DFT results

We ran PBE on Ruddlesden–Popper Cs2CdCl4 (space group I4/mmm) and found that its isotropic shear modulus μ (Hill approximation) is 7.26 GPa, its polycrystalline Young's modulus (Hill) is 19.01 GPa, its elastic constant C$_{11}$ is 30.80 GPa, its elastic constant C$_{12}$ is 7.23 GPa, its elastic constant C$_{13}$ is 10.72 GPa and its elastic constant C$_{33}$ is 30.61 GPa.

We ran PBE on the (001) facet of rutile vanadium dioxide (space group P4$_{2}$/mnm) (5.7 Å film) and found that its average DOS within approximately ±0.2 eV of the Fermi level is 0.492 states/eV per atom, its spin polarisation in the vicinity of the Fermi level is 99.09 % and its maximum atom-resolved spin moment is 0.854 μB.